{"formula": "InGaZnO₄ (amorphous, low density, 5.24 g/cm³)", "case": "nearest metal to an H on metal at an O vacancy holding one H (charge +1)", "xc": "LAK on r2SCAN geometries", "remark": "such values missed their lab check; a learned potential made the glass; some sites aren't minima in HSE06; some sites include a lasting rearrangement of the glass", "absolute ⁶⁷Zn C_Q (mean of 7 sites where that metal is Zn) [MHz]": 19.5, "smallest magnitude of C_Q = e²qQ/h for ⁶⁷Zn among 7 sites where the species is Zn [MHz]": 12.9, "maximum magnitude of the ⁶⁷Zn quadrupolar coupling constant C_Q over 7 sites where that atom is Zn [MHz]": 31.0, "1σ spread in the magnitude of C_Q(⁶⁷Zn) across 7 Zn sites [MHz]": 6.0, "magnitude of the ⁷¹Ga quadrupole coupling constant C_Q, averaged over 13 sites where the metal is Ga [MHz]": 15.4, "minimum absolute ⁷¹Ga quadrupolar coupling constant C_Q among 13 sites where that atom is Ga [MHz]": 4.9}
{"formula": "amorphous In-Ga-Zn oxide (In:Ga:Zn = 1:1:2)", "case": "nearest metal to an H on metal at an O vacancy holding one H (charge -1; with two electrons trapped on metals)", "xc": "HSE06 on r2SCAN geometries", "remark": "such values missed their lab check; a learned potential made the glass; most sites may ionize in a larger cell; most sites include a lasting rearrangement of the glass; most sites are probably less stable than at charge +1", "absolute ⁶⁷Zn C_Q (mean of 7 sites where that metal is Zn) [MHz]": 23.5, "smallest magnitude of C_Q = e²qQ/h for ⁶⁷Zn among 7 sites where the species is Zn [MHz]": 16.4, "maximum magnitude of the ⁶⁷Zn quadrupolar coupling constant C_Q over 7 sites where that atom is Zn [MHz]": 37.8, "1σ spread in the magnitude of C_Q(⁶⁷Zn) across 7 Zn sites [MHz]": 7.3}
{"formula": "amorphous indium gallium zinc oxide with an atomic ratio of In:Ga:Zn = 5:1:6", "case": "nearest metal to an H on metal at an O vacancy holding one H (charge +1)", "xc": "HSE06 on r2SCAN geometries", "remark": "such values missed their lab check; a learned potential made the glass; some sites include a lasting rearrangement of the glass", "absolute ⁶⁷Zn C_Q (mean of 4 sites where that metal is Zn) [MHz]": 17.4, "smallest magnitude of C_Q = e²qQ/h for ⁶⁷Zn among 4 sites where the species is Zn [MHz]": 13.0, "maximum magnitude of the ⁶⁷Zn quadrupolar coupling constant C_Q over 4 sites where that atom is Zn [MHz]": 21.3, "1σ spread in the magnitude of C_Q(⁶⁷Zn) across 4 Zn sites [MHz]": 3.4}
{"formula": "amorphous oxide of In and Zn in the atomic ratio 1:1", "case": "metal atom (of those within 4 Å) whose 1s level changes most at interstitial H (charge +1)", "xc": "LAK on r2SCAN geometries", "remark": "such values missed their lab check; a learned potential made the glass; some sites aren't minima in HSE06; some sites include a lasting rearrangement of the glass", "absolute ⁶⁷Zn C_Q (mean of 7 sites where that metal is Zn) [MHz]": 29.0, "smallest magnitude of C_Q = e²qQ/h for ⁶⁷Zn among 7 sites where the species is Zn [MHz]": 14.2, "maximum magnitude of the ⁶⁷Zn quadrupolar coupling constant C_Q over 7 sites where that atom is Zn [MHz]": 52.7, "1σ spread in the magnitude of C_Q(⁶⁷Zn) across 7 Zn sites [MHz]": 13.1}
{"formula": "amorphous In-Ga-Zn oxide (In:Ga:Zn = 1:3:6)", "case": "nearest metal to an H on metal at an O vacancy holding one H (charge -1; with two electrons trapped on metals)", "xc": "r²SCAN", "remark": "such values missed their lab check; a learned potential made the glass; some sites may ionize in a larger cell; some sites include a lasting rearrangement of the glass; most sites are probably less stable than at charge +1", "absolute ⁶⁷Zn C_Q (mean of 4 sites where that metal is Zn) [MHz]": 16.9, "smallest magnitude of C_Q = e²qQ/h for ⁶⁷Zn among 4 sites where the species is Zn [MHz]": 13.8, "maximum magnitude of the ⁶⁷Zn quadrupolar coupling constant C_Q over 4 sites where that atom is Zn [MHz]": 18.5, "1σ spread in the magnitude of C_Q(⁶⁷Zn) across 4 Zn sites [MHz]": 2.1}
{"formula": "amorphous indium gallium zinc oxide with an atomic ratio of In:Ga:Zn = 1:1:4", "case": "nearest metal to an H on metal at an O vacancy holding one H (charge +1)", "xc": "LAK on r2SCAN geometries", "remark": "such values missed their lab check; a learned potential made the glass; some sites include a lasting rearrangement of the glass", "absolute ⁶⁷Zn C_Q (mean of 6 sites where that metal is Zn) [MHz]": 19.1, "smallest magnitude of C_Q = e²qQ/h for ⁶⁷Zn among 6 sites where the species is Zn [MHz]": 5.9, "maximum magnitude of the ⁶⁷Zn quadrupolar coupling constant C_Q over 6 sites where that atom is Zn [MHz]": 35.9, "1σ spread in the magnitude of C_Q(⁶⁷Zn) across 6 Zn sites [MHz]": 10.1, "magnitude of the ⁷¹Ga quadrupole coupling constant C_Q, averaged over 5 sites where the metal is Ga [MHz]": 20.8, "minimum absolute ⁷¹Ga quadrupolar coupling constant C_Q among 5 sites where that atom is Ga [MHz]": 9.8}